crystal & symmetry & functional & remark & largest {hkl} Wulff area fraction [%] \\
\hline
Zr5MoN6 & C2/m & DFT-r2SCAN & 93% if the elements aren't told apart & 60 \\